With ωB97X-D3(BJ), we obtain for gaseous FeCpEt(CO)2⁺ (doublet, cation of: dicarbonyl(cyclopentadienyl)(ethyl)iron) a Hirshfeld ρ_spin(Cp) of -0.01, an ethyl ligand spin population from Hirshfeld analysis of 0.06, a lowest net spin N_α − N_β on one CO ligand (Hirshfeld partitioning) of -0.03 and a max. Hirshfeld spin population per carbonyl ligand of 0.02.